compound	case	functional	result
gas-phase reaction La(dmap)3 → La(dmap)2 + dmap	dmap: 1-dimethylamino-2-propoxo	PBE0-D3(BJ)	La-O distance to the leaving ligand in the reactant 2.251 Å; La-N distance to the leaving ligand in the reactant 2.832 Å; total Wiberg-Mayer bond order to the leaving ligand 0.97; Bader charge on the leaving ligand in the reactant -0.73 e; electronic dissociation energy to unrelaxed fragments 539 kJ/mol
gas-phase reaction LaCl3(thf) → LaCl3 + THF	thf: tetrahydrofuran	PBE0-D3(BJ)	La-O distance to the leaving ligand in the reactant 2.452 Å; total Wiberg-Mayer bond order to the leaving ligand 0.38; relaxed force constant of the bond that breaks 80 N/m; Bader charge on the leaving ligand in the reactant 0.07 e; electronic dissociation energy to unrelaxed fragments 135 kJ/mol